First-principles data

H in an interstitial position in Tl2SrTe2 in #166 was studied in r²SCAN, against HSE06's band edges, where its donor transition level below the conduction band minimum equals 1.20 eV, its acceptor charge transition level referenced to the VBM equals 0.35 eV, its deepest defect level measured from the nearest band edge equals 0.35 eV and its formation energy of interstitial H⁺ with the Fermi level at the valence band maximum equals 1.62 eV. Within r2SCAN, Gd3AlS6 in #36 is found to have a modulus of rigidity of 31 GPa and a Young's modulus E of 81 GPa. NaTiW3Si8N16 in #187 was studied in r2SCAN, where its Wulff-averaged surface energy equals 0.69 J m-2, its dominant facet family's share of the equilibrium crystal shape (ECS) area equals 81 %, its particle flatness (Wulff model) equals 8.5, its elongation of the crystal's equilibrium form equals 1 and its sphericity (Wulff construction) equals 0.48. Within r2SCAN, Ta3VNi2 in #42 is found to have an atomic volume of 14.9 Å3/atom. LaRuGe(101) in #62 was studied in r2SCAN, where its surface energy γ equals 0.80 J m-2. Within r²SCAN+rVV10, LiGaTe2 in R32 is found to have a density ρ of 3.68 g cm⁻³, a formation energy with respect to competing phases of 171 meV atom⁻¹ and a cohesive energy per atom of 2.96 eV atom⁻¹. Within r2SCAN, HfSiAs in #129 is found to have a modulus of rigidity of 85 GPa and a Young's modulus E of 210 GPa. Within r2SCAN, TaFeCo(112) in #74 is found to have a surface energy γ of 2.84 J m-2. Within r2SCAN, Ta4BeSi3As4(001) in #115 is found to have a surface energy γ of 0.85 J m-2. Within r2SCAN, Np16Zr16C31 in R3m (no spin) is found to have a density ρ of 10.73 g cm⁻³, a cohesive energy per atom of 6.64 eV atom⁻¹ and a N(EF) of 1.633 per eV per atom. Within HSE06 with spin-orbit coupling where it matters, averaged at 300 K, over all directions, ternary skutterudite Ge3Ir2S3 in R-3 (carriers: holes) is found to have a HSE06 mean hole effective mass mh* of 0.24 m_0. Within HSE06, CsBa2W2ReO12 in #2 is found to have a theoretical lowest direct bandgap of 4.80 eV. Within r2SCAN, Cu2NiSi in #164 is found to have a B0 of 161 GPa. GeSi2 in #74 was studied in HSE06, where its theoretical lowest direct bandgap equals 1.07 eV and its theoretical electronic band gap Eg with SOC included equals 0.98 eV. Within r2SCAN, the (301) surface of Pt8Ge in I4/mmm is found to have a surface energy γ of 1.50 J m-2. SrCa3Mn8O16 in #6 was studied in HSEsol, where its magnetization M equals 0.00 Bohr magnetons per atom. Ba2MgAu3 in #59 was studied in r2SCAN, where its modulus of rigidity equals 14 GPa and its Young's modulus E equals 38 GPa. NiAl2O in I-4m2 was studied in r2SCAN, where its magnetization M equals 0.00 Bohr magnetons per atom. MgTi3O6 in #148 was studied in r²SCAN+U, where its modulus of rigidity equals 90 GPa and its Young's modulus E equals 225 GPa. Within r2SCAN, CsC9 in #194 is found to have a density ρ of 2.81 g cm⁻³, a formation energy with respect to competing phases of 17 meV atom⁻¹, a cohesive energy per atom of 6.98 eV atom⁻¹ and a N(EF) of 0.24 per eV per atom. Within r2SCAN, NbXeF7 in P21/c is found to have a high-frequency dielectric constant ε∞ (r2SCAN) of 2.38. Within r²SCAN+rVV10, CsSi3P2 in C2/m is found to have a B0 of 52 GPa. ThCr2Si2-type GdIr2Si2 was studied in r2SCAN, where its modulus of rigidity equals 117 GPa and its Young's modulus E equals 289 GPa. Hg3Al6Ge2SiAs12 in #23 was studied in r²SCAN+rVV10, where its magnetization M equals 0.00 Bohr magnetons per atom. Rb2LiPtF5 in P4/mmm was studied in HSE06, where its theoretical lowest direct bandgap equals 4.56 eV. Within r²SCAN+rVV10, BaAgZnAlTe4 in #82 is found to have an atomic volume of 31.4 Å3/atom. Ac4TeSeS4 in #10 was studied in r²SCAN+rVV10, where its density ρ equals 6.47 g cm⁻³, its formation energy with respect to competing phases equals 20 meV atom⁻¹ and its cohesive energy per atom equals 5.71 eV atom⁻¹. Within HSE06, SnHPO3 in #12 is found to have a theoretical lowest direct bandgap of 4.50 eV and a theoretical electronic band gap Eg with SOC included of 4.30 eV. Within r²SCAN+rVV10, Sr3SiO5 in #130 is found to have a Wulff-averaged surface energy of 1.27 J m-2, a dominant facet family's share of the equilibrium crystal shape (ECS) area of 46 %, a particle flatness (Wulff model) of 1, an elongation of the crystal's equilibrium form of 1.21, a sphericity (Wulff construction) of 0.94 and a formation energy of a 5-nanometer particle of -3.142 eV atom⁻¹. Within BEEF-vdW, on RPBE's structures, fcc Pt(111) is found to have a BEEF-vdW oxygen adsorption energy E_ads of 1.34 eV, a ΔE_CO* (BEEF-vdW) of -1.49 eV and a ΔE_O* − ΔE_CO* (BEEF-vdW) of 2.83 eV. Within r²SCAN+U, LiSr8Cu3(AsO4)7(SO4) in #1 is found to have a formation enthalpy of -2.20 eV atom⁻¹. Within r²SCAN+rVV10, ordered W1.5Mo1.5Te4 in #146 is found to have a formation enthalpy of -0.18 eV atom⁻¹.